Computed values

Compound	System	Functional	Remark	Calculated band gap E_g of the undoped host [eV]
GaAs (F-43m) with Pb on 6.25% of the Ga sites (1.4×10²¹ cm⁻³)	periodic array of neutral dopants, at the undoped r2SCAN lattice, no spin-orbit coupling	HSE06 on r2SCAN geometries	not checked against measurements	1.300
O-substituted BP (F-43m, P-site dopant fraction 6.25%, dopant concentration 2.7×10²¹ cm⁻³)	periodically repeated neutral impurity with 3m point symmetry, at the pure host's r2SCAN lattice constants, SOC not included	r2SCAN	not checked against measurements	1.412
zinc-blende SiC (3C, F-43m) with 3.12% Mg substitution on the Si sublattice (1.5×10²¹ dopants/cm³)	neutral dopants on a regular lattice, r2SCAN cell of the dopant-free crystal, SOC off	TASK on r2SCAN geometries	not checked against measurements	1.990
germanium (space group Fd-3m) substitutionally doped with magnesium to 6.8×10²⁰ atoms/cm³ (1.56 atomic percent)	periodic charge-neutral doping, pristine r2SCAN lattice constants, SOC not included, using the L-valley conduction band edge	HSE06 on r2SCAN geometries	not checked against measurements; the band edge that is followed isn't the host's outermost in this method	0.734